First-principles data

## monoclinic GdNbO4, Eu replacing Gd, on 1 of 4 sublattice sites
r²SCAN results
remark: doubtful: it includes the strain energy of another functional's geometry
substitutional energy: 1.43 eV

## Sr-Pt-Ag compound Sr2Pt5Ag5 (space group Pmmm), Al replacing Pt (next to 5 Ag and 3 Pt), on 1 of 10 sublattice sites
r²SCAN results
substitutional energy: -0.66 eV

## iron germanide Fe13Ge3 (space group Pm-3m), Al replacing Fe (site 2 of 4), on 1 of 26 sublattice sites
r²SCAN+rVV10 results
substitutional energy: -0.24 eV

## palladium silver tin antimonide Pd5Ag7Sn3Sb (space group Pm), Pb replacing Ag (site 6 of 7), on 1 of 14 sublattice sites
HSE06 results
substitutional energy: 0.65 eV

## HfZrAsP (space group P-6m2), Cl replacing P, on 1 of 8 sublattice sites
PBEsol results
substitutional energy: 1.96 eV

## molybdenum nickel silicide MoNi2Si2 (space group P4/mbm), Sb replacing Si, on 1 of 12 sublattice sites
PET-OMat-S (machine-learned potential) results
substitutional energy: 2.32 eV

## Sc-Pd compound Sc3Pd2 (space group R-3), W replacing Sc (10-fold site), on 1 of 18 sublattice sites
PET-OMat-S (machine-learned potential) results
substitutional energy: 2.54 eV

## calcium gold silicide Ca4Au5Si3 (space group Cm), Ge replacing Si (site 3 of 3), on 1 of 9 sublattice sites
r²SCAN results
substitutional energy: -0.15 eV

## Cs-Na-Pb compound Cs3NaPb4 (space group P2_1/m), Sb replacing Pb (5-fold site), on 1 of 16 sublattice sites
HSE06 results
remark: doubtful: it includes the strain energy of another functional's geometry
substitutional energy: 0.12 eV

## CaTlTeI, Br replacing I in a sheet, on 1 of 9 sublattice sites
HSE06 results
substitutional energy: -0.56 eV

## PtNi2Cu3Al6 (space group P4mm), Pd substituting for Ni (site 1 of 2), 1 in 8
r²SCAN results
substitutional energy: -0.32 eV

## Ga2Te5 (space group I4/m), Ir substituting for Ga, 1 in 8
HSE06 results
substitutional energy: 1.86 eV

## Sn2GeS3Se3 (space group P3m1), Sb substituting for Se (site 2 of 3), 1 in 12
SevenNet-l3i5+D3(BJ) (machine-learned potential) results
substitutional energy: 0.67 eV

## cesium lanthanum telluride CsLaTe2 (space group R3m), Bi replacing Te (site 1 of 2), on 1 of 14 sublattice sites
PET-OMat-S (machine-learned potential) results
substitutional energy: 2.60 eV

## fluorite-type AmO2, N replacing O, on 1 of 16 sublattice sites
MS-PBEl results
remark: doubtful: it includes the strain energy of another functional's geometry
substitutional energy: 3.88 eV

## silver phosphide Ag3P11 (space group Cm), Sn replacing P (site 5 of 7), on 1 of 22 sublattice sites
r²SCAN results
substitutional energy: 0.74 eV

## TaTe4 (space group C2/c), Co substituting for Ta, 1 in 6
HSE06 results
remark: doubtful: it includes the strain energy of another functional's geometry
substitutional energy: 1.53 eV

## Ag2CdSnS4 (space group I-42m), As substituting for S, 1 in 16
TM results
remark: doubtful: it includes the strain energy of another functional's geometry
substitutional energy: 1.46 eV

## Nb-Cr-Ga compound NbCr4Ga (space group F-43m), Si replacing Ga, on 1 of 4 sublattice sites
PET-OMat-S (machine-learned potential) results
substitutional energy: -0.13 eV

## PtS (space group P42/m), Na substituting for Pt (site 1 of 3), 1 in 16
vdW-DF2 results
remark: doubtful: it includes the strain energy of another functional's geometry
substitutional energy: -0.61 eV

## WAlO4 (space group Cmmm), Re substituting for W, 1 in 4
N12 results
remark: doubtful: it includes the strain energy of another functional's geometry
substitutional energy: 1.43 eV

## Mg3ZnO4 (space group Imm2), Cd substituting for Zn, 1 in 4
LDA results
remark: doubtful: it includes the strain energy of another functional's geometry
substitutional energy: 1.44 eV

## Sr2Ag4SbAs3 (space group C222), P replacing As (8-fold site), on 1 of 9 sublattice sites
PET-MAD-S 1.6 (machine-learned potential) results
substitutional energy: 0.34 eV

## TiS2 (space group I41/amd), Mo substituting for Ti, 1 in 8
r²SCAN results
substitutional energy: 2.84 eV